Simulation summary

crystal	space group	system	theory	remark	result	lab value
Sn$_{3}$PtTe$_{8}$	P$\bar{3}$m1	-	LDA	-	formation energy -0.2 eV per atom	-
wurtzite BeTe	-	-1.2% (0001) biaxial strain	HSE06@PBE	-	computed smallest direct gap 3.652 eV	unstrained BeTe (F-43m): smallest direct gap 4.2 eV
BiSbSTe2	Pm	+1.5% biaxial strain in the (001) plane	PBEsol	-	volume 31 Å³ per atom	-
Hf$_{2}$CoPt$_{3}$Si$_{4}$	P$\bar{4}$m2	+4.5% (001) biaxial strain	PBE	-	net magnetic moment 0.1 μB per atom	-
ordered Ta$_{0.5}$Nb$_{0.5}$P	P$\bar{6}$	-	PBE	-	density of states within about 0.4 eV of the Fermi level 0.392 states/eV per atom	-
Fe$_{5}$Co$_{2}$	Fmmm	-2.4% (001) biaxial strain	PET-OMat-S (machine-learned potential)	-	volume 11 Å³ per atom	-
MgCdZn$_{2}$S$_{4}$	P3m1	-1.5% (0001) biaxial strain	AM05	-	computed smallest direct gap 1.655 eV	-
GeTiO4	P-421m	-0.8% biaxial strain in the (001) plane	PBE	-	lattice constant a 4.515 Å; lattice constant c 5.964 Å; density 5.040 g/cm³; mean distance to the nearest neighbour 1.923 Å; shortest distance from O to its first shell of neighbours 1.911 Å; longest distance from O to its first shell of neighbours 1.969 Å	-
Si$_{8}$C$_{3}$Ge$_{5}$	Pm	at a pressure of 8 GPa	SCAN	-	density of states within about 0.4 eV of the Fermi level 0.119 states/eV per atom	-
InGa$_{3}$As$_{2}$Sb$_{2}$	Cmm2	-1% (001) biaxial strain	PBE	without LO-TO splitting	highest zone-center phonon frequency 222 cm⁻¹	-
Pb$_{2}$SnSe$_{3}$	P$\bar{3}$m1	at a pressure of 2 GPa	MACE-MPA-0 (machine-learned potential)	-	volume 28 Å³ per atom	-
HfVO$_{4}$	P$\bar{4}$2$_{1}$m	-2% (001) biaxial strain	PBEsol	-	volume 11 Å³ per atom	-
AgAlGe	F$\bar{4}$3m	-	LDA	-	density of states within about 0.2 eV of the Fermi level 0.233 states/eV per atom; mean Fermi velocity 8.469 10⁵ m/s; elastic constant C11 86.93 GPa; elastic constant C12 82.60 GPa; elastic constant C44 -3.91 GPa	-
LiAuTe	Fddd	-	MACE-MPA-0 (machine-learned potential)	-	bulk modulus 26 GPa	-
Fe$_{7}$Mn	P$\bar{6}$m2	-	MACE-MPA-0 (machine-learned potential)	-	elastic constant C44 71.65 GPa; Poisson's ratio (Hill average) 0.313; longitudinal speed of sound in a polycrystal 6.136 km/s; transverse speed of sound in a polycrystal 3.202 km/s; elastic Debye temperature 492.3 K	-
Bi$_{2}$Te$_{3}$	-	sheet, biaxial in-plane strain ε = +2%	SCAN	-	energy relative to the unstrained cell 5.222 meV/atom; mean in-plane stress, positive in tension 1.380 N/m	-